Calculated properties

[a learned potential, harmonic, on a structure that the potential relaxed and DFT didn't] SrAgAs in P63/mmc, element: Sr: lowest zone-center optical phonon frequency (MLIP, imaginary shown as negative) = 57 cm-1, ω_max(Γ) (MLIP, no LO-TO splitting) = 187 cm-1, MLIP-predicted frequency of the softest cell-doubling mode (negative for an unstable mode) = 44 cm-1, most negative phonon frequency (MLIP, 0 if no imaginary modes) = 0 cm-1, upper limit of the phonon spectrum predicted by an ML potential = 217 cm-1, average phonon frequency from a machine-learning interatomic potential = 117 cm-1
[PET-MAD, harmonic (on a structure that the potential relaxed and DFT didn't)] cubic MgRh3B in Pm-3m: lowest zone-center optical phonon frequency (MLIP, imaginary shown as negative) = 108 cm-1, ω_max(Γ) (MLIP, no LO-TO splitting) = 574 cm-1, MLIP-predicted frequency of the softest cell-doubling mode (negative for an unstable mode) = 57 cm-1, most negative phonon frequency (MLIP, 0 if no imaginary modes) = 0 cm-1, upper limit of the phonon spectrum predicted by an ML potential = 668 cm-1, average phonon frequency from a machine-learning interatomic potential = 240 cm-1
[a learned potential, harmonic, on a structure that the potential relaxed and DFT didn't] LiCaP in F-43m: lowest zone-center optical phonon frequency (MLIP, imaginary shown as negative) = 278 cm-1, ω_max(Γ) (MLIP, no LO-TO splitting) = 295 cm-1, MLIP-predicted frequency of the softest cell-doubling mode (negative for an unstable mode) = 90 cm-1, most negative phonon frequency (MLIP, 0 if no imaginary modes) = 0 cm-1, upper limit of the phonon spectrum predicted by an ML potential = 364 cm-1, average phonon frequency from a machine-learning interatomic potential = 232 cm-1
[a learned potential, harmonic, on a structure that the potential relaxed and DFT didn't] monoclinic Mg3B5H21 in Cc: lowest zone-center optical phonon frequency (MLIP, imaginary shown as negative) = 57 cm-1, ω_max(Γ) (MLIP, no LO-TO splitting) = 2531 cm-1, MLIP-predicted frequency of the softest cell-doubling mode (negative for an unstable mode) = 34 cm-1, upper limit of the phonon spectrum predicted by an ML potential = 2533 cm-1, average phonon frequency from a machine-learning interatomic potential = 1092 cm-1, edge ratio ν_high/ν_low of the lowest-lying vibrational band gap predicted by an ML potential (1 for a gapless spectrum) = 1.03
[a learned potential, harmonic, on a structure that the potential relaxed and DFT didn't] monoclinic N2S3Cl2 in P2_1: lowest zone-center optical phonon frequency (MLIP, imaginary shown as negative) = 49 cm-1, ω_max(Γ) (MLIP, no LO-TO splitting) = 1032 cm-1, MLIP-predicted frequency of the softest cell-doubling mode (negative for an unstable mode) = 20 cm-1, most negative phonon frequency (MLIP, 0 if no imaginary modes) = 0 cm-1, upper limit of the phonon spectrum predicted by an ML potential = 1033 cm-1, average phonon frequency from a machine-learning interatomic potential = 338 cm-1
[PET-OMat, harmonic, on a structure that the potential relaxed and DFT didn't] hexagonal YCo3Zn2 in P6/mmm: lowest zone-center optical phonon frequency (MLIP, imaginary shown as negative) = 29 cm-1, ω_max(Γ) (MLIP, no LO-TO splitting) = 295 cm-1, MLIP-predicted frequency of the softest cell-doubling mode (negative for an unstable mode) = 31 cm-1, most negative phonon frequency (MLIP, 0 if no imaginary modes) = 0 cm-1, upper limit of the phonon spectrum predicted by an ML potential = 301 cm-1, average phonon frequency from a machine-learning interatomic potential = 163 cm-1
[PET-MAD, harmonic, on a structure that the potential relaxed and DFT didn't] tetragonal Ti6Nb7Mo3Cu2 in P4mm: lowest zone-center optical phonon frequency (MLIP, imaginary shown as negative) = 15 cm-1, ω_max(Γ) (MLIP, no LO-TO splitting) = 256 cm-1, MLIP-predicted frequency of the softest cell-doubling mode (negative for an unstable mode) = 7 cm-1, most negative phonon frequency (MLIP, 0 if no imaginary modes) = 0 cm-1, upper limit of the phonon spectrum predicted by an ML potential = 256 cm-1, average phonon frequency from a machine-learning interatomic potential = 157 cm-1
[a learned potential, harmonic, on a structure that the potential relaxed and DFT didn't] Rb2Sn2O3 in R-3m: lowest zone-center optical phonon frequency (MLIP, imaginary shown as negative) = 56 cm-1, ω_max(Γ) (MLIP, no LO-TO splitting) = 718 cm-1, MLIP-predicted frequency of the softest cell-doubling mode (negative for an unstable mode) = 42 cm-1, most negative phonon frequency (MLIP, 0 if no imaginary modes) = 0 cm-1, upper limit of the phonon spectrum predicted by an ML potential = 755 cm-1, average phonon frequency from a machine-learning interatomic potential = 210 cm-1
[PET-OMat, harmonic, on a structure that the potential relaxed and DFT didn't] Sr3Ir2O9 in R32: lowest zone-center optical phonon frequency (MLIP, imaginary shown as negative) = -97 cm-1, ω_max(Γ) (MLIP, no LO-TO splitting) = 727 cm-1, MLIP-predicted frequency of the softest cell-doubling mode (negative for an unstable mode) = -82 cm-1, most negative phonon frequency (MLIP, 0 if no imaginary modes) = -97 cm-1, upper limit of the phonon spectrum predicted by an ML potential = 732 cm-1
[PET-MAD, harmonic (on a structure that the potential relaxed and DFT didn't)] trigonal NbSeCl in P-3m1: lowest zone-center optical phonon frequency (MLIP, imaginary shown as negative) = 6 cm-1, ω_max(Γ) (MLIP, no LO-TO splitting) = 362 cm-1, MLIP-predicted frequency of the softest cell-doubling mode (negative for an unstable mode) = 2 cm-1, most negative phonon frequency (MLIP, 0 if no imaginary modes) = 0 cm-1, upper limit of the phonon spectrum predicted by an ML potential = 362 cm-1, average phonon frequency from a machine-learning interatomic potential = 203 cm-1
[a learned potential, harmonic, on a structure that the potential relaxed and DFT didn't] pyrite-type PtO2: lowest zone-center optical phonon frequency (MLIP, imaginary shown as negative) = 178 cm-1, ω_max(Γ) (MLIP, no LO-TO splitting) = 739 cm-1, MLIP-predicted frequency of the softest cell-doubling mode (negative for an unstable mode) = 123 cm-1, most negative phonon frequency (MLIP, 0 if no imaginary modes) = 0 cm-1, upper limit of the phonon spectrum predicted by an ML potential = 759 cm-1, average phonon frequency from a machine-learning interatomic potential = 437 cm-1; vs lab value: PtO2 (α, P-3m1): highest zone-centre phonon = 560 cm⁻¹ (Eg, highest of Raman-active modes only, Raman scattering)
[a learned potential, harmonic, on a structure that the potential relaxed and DFT didn't] tetragonal Li2Be9H20 in I-4: lowest zone-center optical phonon frequency (MLIP, imaginary shown as negative) = -45 cm-1, ω_max(Γ) (MLIP, no LO-TO splitting) = 2127 cm-1, MLIP-predicted frequency of the softest cell-doubling mode (negative for an unstable mode) = -88 cm-1, most negative phonon frequency (MLIP, 0 if no imaginary modes) = -88 cm-1, upper limit of the phonon spectrum predicted by an ML potential = 2204 cm-1
[PET-MAD, harmonic (on a structure that the potential relaxed and DFT didn't)] trigonal RbBe2F5 in P31m: lowest zone-center optical phonon frequency (MLIP, imaginary shown as negative) = 87 cm-1, ω_max(Γ) (MLIP, no LO-TO splitting) = 1009 cm-1, MLIP-predicted frequency of the softest cell-doubling mode (negative for an unstable mode) = 51 cm-1, most negative phonon frequency (MLIP, 0 if no imaginary modes) = 0 cm-1, upper limit of the phonon spectrum predicted by an ML potential = 1095 cm-1, average phonon frequency from a machine-learning interatomic potential = 386 cm-1
[PET-MAD, harmonic (on a structure that the potential relaxed and DFT didn't)] orthorhombic Rb2K7Cl9 in Amm2: lowest zone-center optical phonon frequency (MLIP, imaginary shown as negative) = 21 cm-1, ω_max(Γ) (MLIP, no LO-TO splitting) = 184 cm-1, MLIP-predicted frequency of the softest cell-doubling mode (negative for an unstable mode) = 1 cm-1, most negative phonon frequency (MLIP, 0 if no imaginary modes) = 0 cm-1, upper limit of the phonon spectrum predicted by an ML potential = 199 cm-1, average phonon frequency from a machine-learning interatomic potential = 112 cm-1
[PET-MAD, harmonic, on a structure that the potential relaxed and DFT didn't] Tl2Cd2Te3 in Cmc21: lowest zone-center optical phonon frequency (MLIP, imaginary shown as negative) = 20 cm-1, ω_max(Γ) (MLIP, no LO-TO splitting) = 147 cm-1, MLIP-predicted frequency of the softest cell-doubling mode (negative for an unstable mode) = 11 cm-1, most negative phonon frequency (MLIP, 0 if no imaginary modes) = 0 cm-1, upper limit of the phonon spectrum predicted by an ML potential = 153 cm-1, average phonon frequency from a machine-learning interatomic potential = 77 cm-1
[PET-MAD, harmonic (on a structure that the potential relaxed and DFT didn't)] monoclinic BaZn(CN)4 in P2/c: lowest zone-center optical phonon frequency (MLIP, imaginary shown as negative) = 20 cm-1, ω_max(Γ) (MLIP, no LO-TO splitting) = 2165 cm-1, MLIP-predicted frequency of the softest cell-doubling mode (negative for an unstable mode) = -31 cm-1, most negative phonon frequency (MLIP, 0 if no imaginary modes) = -31 cm-1, upper limit of the phonon spectrum predicted by an ML potential = 2165 cm-1